Simulation summary

Q: What does r2SCAN+rVV10 give for an unsupported 6-cation-layer (010) slab cleaved from ferroelectric o-HfO2 (Pca21) (c as the polar axis, uptake of 1 H2O per surface in a 26 Å² cell) (remark: not checked against measurements)?
A: The surface stress along the cell's 5.04 Å edge (positive if tensile) is -2.95 N/m, the surface stress perpendicular to the cell's 5.04 Å edge (positive if tensile) is 0.86 N/m and the magnitude of the shear surface stress along the cell's 5.04 Å edge is 0.00 N/m.

Task: estimate the r2SCAN+rVV10 result for an unsupported 8-cation-layer (101) slab cleaved from ferroelectric o-Hf0.5Zr0.5O2 (Pca21) (polar c axis, layer-by-layer Hf/Zr ordering, coverage of 1 H2O on each face with 1 H⁺ relocated from the positive to the negative face, both per 37 Å²) (remark: not checked against measurements).
Answer: surface stress along the cell's 5.04 Å edge (positive if tensile) 0.66 N/m, surface stress perpendicular to the cell's 5.04 Å edge (positive if tensile) 5.01 N/m and magnitude of the shear surface stress along the cell's 5.04 Å edge 0.75 N/m